PBEsol predicts that SnAgF6 (space group P-1, No. 2) (-3% biaxial strain parallel to (001)) has an electronic DOS in a window of about ±0.2 eV centered on the Fermi energy of 0.701 states/eV per atom, an E_strained − E_unstrained of 3.539 meV per atom and an avg. in-plane stress (+ = tension) of -1.494 GPa.

PBE+D3 predicts that K3TeF (space group Pm-3m, No. 221) (ε_biax = +2.4% in the (001) plane, all other strains zero) (remark: doubtful) has an E_strained − E_unstrained of 5.121 meV per atom and an avg. in-plane stress (+ = tension) of 1.103 GPa.

PBE gives CoFe7 (space group Im-3m, No. 229) an electronic DOS in a window of about ±0.2 eV centered on the Fermi energy of 0.847 states/eV per atom, a degree of spin polarisation around EF of 31.34 % and a largest single-site spin moment (m_max) of 2.400 μ_B.

SCAN predicts that InMg5 (space group P-62m, No. 189) (+1.5% [0001] uniaxial strain) has a computed band gap of 0.00 eV.